Formula; Case; Theory; Remark; Result
bare W(110); "reaction HfCl4 → HfCl3* + Cl* at a full inhibitor layer of butanethiol (bound by BuSH → C4H9S* + ½ H2; 6.1 per nm²), 1.48 nm² cell"; optB88-vdW//r²SCAN+rVV10; "not checked against measurements; the top may be a constrained point on the way into the layer"; "E_TS relative to the separated reactants 3.61 eV; ΔE_TS = E_TS(with inhibitor) − E_TS(without inhibitor), best site on each surface 6.05 eV"
amorphous HfO2 with 6.7 OH/nm²; "reaction O-H* + HfCl4 → O-HfCl3* + HCl at a full inhibitor layer of p-toluidine (bound by toluidine + OH* → C7H8N* + H2O; 4.2 per nm²), 1.19 nm² supercell"; r²SCAN+rVV10; "not checked against measurements; an unconfirmed saddle; one patch of a glass that a learned potential made; other bonds change too"; "E_TS relative to the separated reactants 1.34 eV; E_a from the adsorbed state 1.73 eV; ΔE_TS = E_TS(with inhibitor) − E_TS(without inhibitor), best site on each surface 2.99 eV"
TiN(100) (clean surface); "reaction Ru(tmm)(CO)3 → Ru(tmm)(CO)2* + CO* (Ru(tmm)(CO)3 = tricarbonyl(trimethylenemethane)ruthenium) at a full inhibitor layer of phenylphosphonic acid (bound by PhPO3H2 → PC6H6O3* + ½ H2; 4.5 per nm²), less one molecule per cell,, 1.78 nm² supercell"; r²SCAN+rVV10; "not checked against measurements; a higher saddle may lie on the way; from a constrained structure, not a true saddle"; "E_TS relative to the separated reactants 2.08 eV; E_a from the adsorbed state 2.68 eV; ΔE_TS = E_TS(with inhibitor) − E_TS(without inhibitor), best site on each surface 2.85 eV"
clean (0001) facet of Ru; "reaction [C2H5S2]* + Ru(tmm)(CO)3 → [C2H5S2]Ru(tmm)(CO)2* + CO (Ru(tmm)(CO)3 = tricarbonyl(trimethylenemethane)ruthenium) at a full inhibitor layer of 1,2-ethanedithiol (bound by ethanedithiol → C2H5S2* + ½ H2; 3.2 per nm²), 1.57 nm² supercell"; rev-vdW-DF2//r²SCAN+rVV10; "not checked against measurements; the top may be a constrained point on the way into the layer"; E_TS relative to the separated reactants 0.98 eV
bare Cu(111); "reaction [C4H9S]* + RuCpEt(CO)2 → Et* + [C4H9S]Ru(C5H5)(CO)2 (RuCpEt(CO)2 = dicarbonyl(cyclopentadienyl)(ethyl)ruthenium) at a full inhibitor layer of butanethiol (bound by BuSH → C4H9S* + ½ H2; 6.1 per nm²), less one molecule per cell,, 1.48 nm² cell"; r²SCAN+rVV10; "not checked against measurements; from a constrained structure, not a true saddle"; "E_TS relative to the separated reactants 3.68 eV; E_a from the adsorbed state 4.21 eV"
amorphous SiO2 with 4.1 OH/nm²; "reaction Ru(tmm)(CO)3 → Ru(tmm)(CO)2* + CO (Ru(tmm)(CO)3 = tricarbonyl(trimethylenemethane)ruthenium) at a full inhibitor layer of (dimethylamino)dimethyl(octyl)silane (bound by SiMe2(nOct)(NMe2) + H* → SiC10H23* + C2H7N; 2.8 per nm²), less one molecule per cell,, 1.45 nm² supercell"; rev-vdW-DF2//r²SCAN+rVV10; "not checked against measurements; an unconfirmed saddle; one patch of a glass that a learned potential made; the reference layer relaxed to a lower form; the slab has a lower form"; "E_TS relative to the separated reactants 1.30 eV; E_a from the adsorbed state 1.92 eV; ΔE_TS = E_TS(with inhibitor) − E_TS(without inhibitor), best site on each surface 0.21 eV"